Computed values

MoCl5 on a hydroxylated hexagonal La2O3(0001) slab with 10.0 surface OH per nm², non-dissociative adsorption, θ = 0.83 nm⁻²
functional: r²SCAN+rVV10
remark: one of several forms of this termination; the surface is metastable, as it has a lower form; a bond of the surface opens
shortest bond from adsorbate Cl to surface La: 3.00 Å
shortest bond from adsorbate Mo to surface O: 1.75 Å
min. d(H···Cl), H-bond with surface O-H as the donor: 2.16 Å
maximum change in Mo–Cl bond length upon adsorption: 0.338 Å